First-principles data

| formula | symmetry | system | functional | remark | surface energy [J/m²] |
|---|---|---|---|---|---|
| intermetallic PdNi2(010) slab | Immm, #71 | d_slab = 8.8 Å | PET-OMat-S (machine-learned potential) | - | 2.04 |
| 4H-ZnS | P63mc | (11-20) surface, 5.8 Å film | RPBE | doubtful: it includes the strain energy of another functional's geometry | 0.40 |
| InGa2Al3N6 (indium gallium aluminum nitride) | Cm, #8 | (010) slab, d_slab = 14.4 Å | PET-OMat-S (machine-learned potential) | - | 1.88 |
| TiTaSi2 | P-6m2 | (010) surface, 5.8 Å film | r2SCAN meta-GGA | doubtful: it includes the strain energy of another functional's geometry | 1.89 |